layer of atomic H on the Ni/Si-terminated NiSi(111) surface, axes b < a < c, 10.4 H atoms/nm² by BEEF-vdW on rescaled rev-vdW-DF2 geometries (remark: the same calculation in rev-vdW-DF2 missed its lab check on pure metals; metastable, as a structure with two adatoms bonded lies lower) → mean adsorption energy per H atom (H taken from gaseous ½ H2, negative if exothermic) -0.10 eV